Crystal; Space group; System; Functional; Remark; Dipolar hyperfine constant T(¹⁸³W) (A∥ = A_iso + 2T) [MHz]
ordered Hf0.5Zr0.5O2; #7; O vacancy adjacent to W incorporated on the Hf sublattice (VO–WHf), polar orthorhombic phase, Hf and Zr in alternate (001) planes, charge +1, spin 1/2, on the O site with 2 Hf and 2 Zr at a mean 2.19 Å, about C1 symmetry, nucleus: W with 6 O at 1.94 to 2.16 Å, part of the defect and with the most spin; PBEsol on HSE06 geometries; "transition-metal guests' couplings missed their lab check; the orbital term is left out, and may be large; the isotropic part lacks core polarization"; -31.0